DFT results

Calculations on Sn substituting for Sc in AlB2-type ScB2 (space group P6/mmm) (1 in 8) with DFT-HSE06 yield an energy of substitution of 4.93 eV. Calculations on a neutral S vacancy (site 6 of 8) in Hf2ZrTiS8 (space group P3m1) (36-atom cell) with HSE06+D3(BJ) (remark: doubtful) yield a theoretical largest Eg near the Fermi energy of 1.048 eV. Calculations on a sheet of Hf3S5Te (space group P31m) (2 layers) with mBEEF yield a me* of 0.45 m₀. With optPBE-vdW, we obtain for tetragonal NiCo₂ (space group I4/mmm, tetragonal) a DOS within ~0.2 eV of EF of 1.111 states/eV per atom, a ⟨vF⟩ of 3.022 10⁵ m/s, an electron spin polarization in an energy window around EF of -73.38 % and a max. atomic spin moment ms of 1.576 μB. With DFT-PBEsol, we obtain for the (100) surface of ZrPt2Si2 (space group P4/nmm) (5.8 Å film) a DOS within ~0.2 eV of EF of 0.691 states/eV per atom. Calculations on a neutral In-on-Ga antisite (next to 3 As and 1 Sb) in In2Ga3As3Sb2 (space group Cm) (30-atom cell) with DFT-HSE06 yield a theoretical largest Eg near the Fermi energy of 0.256 eV and a theoretical HOMO-LUMO gap of 0.256 eV. Calculations on an As-for-Si substitution (As_Si) in hexagonal Al₂CaSi₂ (space group P6₃/mmc, hexagonal) (1 in 12) with r2SCAN+SOC yield an energy of substitution of -1.05 eV. Calculations on a Cd-for-In substitution (Cd_In) in L21 InAu₂Hf (1 in 8) with optB88-vdW yield a DOS within ~0.4 eV of EF of 0.306 states/eV per atom.